{"formula": "clean monoclinic HfO2(001) slab", "case": "surface Hf atom (bonded to 5 O, and to 2 O of the adsorbate; 0.8 Å below the adsorbate-free surface's top heavy atom) beside reacted Si(OEt)4 (split into C6H15O3Si (on Hf and O) and C2H5O (on Hf)), θ = 0.95 nm⁻²", "xc": "HSE06 ΔSCF on r2SCAN+rVV10 geometries", "remark": "its lab check passed, but had no case like this; the surface is metastable, as it has a lower form; other products may be lower; less sure for a transition metal in a compound", "Hf 4f7/2 CLS relative to the substrate component [eV]": 0.24}